DFT results

Within PET-OMat-S (machine-learned potential), TiRuNiAl [F-43m, no. 216] (at the lattice parameters of HfRuNiAl) is found to have a min. optical phonon freq. at Γ (imag. as negative) of 150.8 cm-1.
TaNi$_{2}$Al [Fm-3m, no. 225] (+0.5% (001) biaxial strain) was studied in r2SCAN meta-GGA (remark: without LO-TO splitting), where its highest Γ-point phonon frequency equals 311 cm-1.
ZrV3B8 [P6/mmm] was studied in TM, where its mean density of states in a window of roughly ±0.4 eV centred on E$_{F}$ equals 0.348 states/eV per atom.
Cs2V2TeSSe4 [P1] was studied in r2SCAN meta-GGA, where its min. optical phonon freq. at Γ (imag. as negative) equals 32.66 cm-1.
ScZrAg4Ga2 [P-6m2] was studied in DFT (PBEsol), where its bulk modulus B$_{0}$ equals 105 GPa.
Within PET-OMAD-S (machine-learned potential), Y$_{6}$P$_{3}$Te$_{2}$S [C2/m, no. 12] is found to have a Hill-averaged shear modulus G$_{H}$ of 49.78 GPa, a Young's modulus (Voigt–Reuss–Hill average) of 123.0 GPa, a max. Γ phonon freq. (computed cell) of 327.7 cm-1, a mixing energy relative to Y$_{2}$PTe and Y$_{2}$PS in the R-3m structure of 31.94 meV/atom, a Poisson's ratio ν$_{H}$ in the Hill approximation of 0.235 and a polycrystalline P-wave velocity of 5.184 km/s.
thorianite (ThO$_{2}$) (under 3 GPa pressure) was studied in r2SCAN meta-GGA, where its unit-cell parameter a equals 5.575 angstrom, its density ρ equals 10.12 g cm⁻³, its mean nearest-neighbour distance equals 2.414 angstrom, its minimum first-shell distance around Th equals 2.414 angstrom, its maximum distance from Th to its first-shell neighbors equals 2.414 angstrom and its volumetric change equals -1.438 %. Measurements on ThO2 (fluorite, Fm-3m) at ambient pressure find a = 5.6 Å (298 K) and a density of 10 g/cm³ (theoretical density).
KHg$_{2}$InSe$_{4}$ [I222, no. 23] was studied in HSE06 hybrid DFT, where its polycrystalline shear wave velocity equals 1.172 km/s and its Debye characteristic temperature from elastic data equals 121.9 K.